DFT results

Compound; Space group; System; Method; Result; expt.
rock-salt AgBr; Fm-3m; +0.5% biaxial strain in the (111) plane; PBEsol; "unit-cell parameter a 5.679 angstrom; mass density 6.811 g cm⁻³; average nearest-neighbour interatomic distance 2.839 angstrom; smallest first-neighbour distance of silver 2.839 angstrom; maximum first-shell Ag–neighbour separation r_max 2.839 angstrom; relative change in the (111) interplanar spacing -0.776 %"; unstrained AgBr (Fm-3m): a = 5.76 Å, density 6.47 g/cm³ (single crystal, 293 K)
monoclinic Hf5Zr2N7; C2/m, #12; -; PET-OMAD-S (machine-learned potential); formation energy -1.96 eV/atom; -